Computed values

crystal, space group, case, functional, remark, result
MgNi3B, Pm-3m, -, mBEEF, "doubtful: the average over energy may be far from the value at the Fermi level itself, and can even change the other way", density of states within about 0.4 eV of the Fermi level 0.535 states/eV per atom
KCu₂NbSe₄, Pm, "Ni replacing Cu (NiCu) (site 2 of 2), 1 in 8", r2SCAN50, -, calculated widest gap near the Fermi level 4.748 eV; calculated gap between filled and empty levels 4.748 eV; net spin moment of the cell 1 μB; largest spin moment on one atom 1.046 μB
NaCu₂H₂Se₂O₁₀, C2/m, "neutral Cu monovacancy (VCu), 34-atom cell, from the pure elements", r2SCAN meta-GGA, -, formation energy 4.68 eV
Cd4OF6, P42/nmc, "Cl substituting for F (site 1 of 2), 1 in 24", SevenNet-0 (machine-learned potential), -, substitution energy 2.22 eV
FePt₅, P-62m, "(10-10) facet, 8.2 Å film", HSE06 hybrid DFT, -, work function 5.09 eV
MoIrAl, -, "thin film exposing the (001) face, about 11 Å thick ({10-10} on the underlying hexagonal axes), with Ge for the outermost Al", HSE06 hybrid DFT, -, density of states within about 0.2 eV of the Fermi level 0.334 states/eV per atom
La₂RhSi₃, P6/mmm, "Al replacing Si (AlSi), 1 in 12", r2SCAN meta-GGA, -, lattice constant a 8.345 Å; lattice constant c 4.360 Å; mean distance from the doped site to its 3 nearest neighbours 2.449 Å; change in volume per atom 0.897 %
Ta₂CrPd₉, P4/mmm, "neutral Cr on the Ta site (CrTa), 24-atom cell", r2SCAN meta-GGA, -, mean outward shift of the defect site's first shell of neighbours 0.019 Å; largest shift of a host atom 0.078 Å
Ti3Cu2O, P4132, "Ni substituting for Cu, 1 in 8", r2SCAN meta-GGA, -, substitution energy -0.38 eV
TiRuPtAl, P4mm, "Sc replacing Ti (ScTi), 1 in 8", r2SCAN meta-GGA, -, lattice constant a 3.145 Å; lattice constant c 5.879 Å; mean distance from the doped site to its 14 nearest neighbours 2.877 Å; change in volume per atom 0.685 %
Zr₃N₂, R3m, -, HSE12s, -, density of states within about 0.4 eV of the Fermi level 0.550 states/eV per atom
Sr6Te5Se, C2/m, -, HSE06 hybrid DFT, -, formation energy -1.99 eV per atom
Ge₂Bi₂Se₅, P-3m1, "two-dimensional (2D) nanosheet, 1 layer", HSE06 hybrid DFT, -, calculated band gap 1.08 eV
Mg₃Ir₂CuIn₃, P-62m, "(10-10) facet, 19.8 Å film", TM, doubtful: it includes the strain energy of another functional's geometry, surface energy 1.58 J/m²
Co₅CuGa₄, P4/mmm, "(1 0 1) facet, 11.1 Å film", HSE06 hybrid DFT, -, density of states within about 0.2 eV of the Fermi level 0.224 states/eV per atom; spin polarisation near the Fermi level 0.86 %; largest spin moment on one atom 1.968 μB
silicon diselenide (SiSe₂), P2₁/c, "Bi replacing Si (BiSi) (site 1 of 2), 1 in 8", MACE-MPA-0+D3(BJ) (machine-learned potential), -, substitution energy 1.12 eV